{"formula": "Pd2NiTe6", "sg": "P-31m", "case": "(10-10) facet, slab thickness = 6.0 Å", "xc": "r2SCAN+rVV10", "surface energy σ [J m-2]": 0.8}